Computed values

[derived from HSE06 and from the Bethe-Salpeter equation (on r²SCAN's bands)] Cs₃Rb(TeO₃)₂ in P321: Eg,dir,min(HSE06) − Eb(S1 exciton) = 3.10 eV
[derived from HSE06 and from the Bethe-Salpeter equation (on r²SCAN's bands)] BN in R3m: Eg,dir,min(HSE06) − Eb(S1 exciton) = 4.68 eV
[derived from HSE06 and from the Bethe-Salpeter equation (on r²SCAN's bands)] RbNa2PO4 in I-42m: Eg,dir,min(HSE06) − Eb(S1 exciton) = 5.03 eV
[derived from HSE06 and from the Bethe-Salpeter equation (on r²SCAN's bands)] Ba₂AcSbO₆ in R-3: Eg,dir,min(HSE06) − Eb(S1 exciton) = 5.10 eV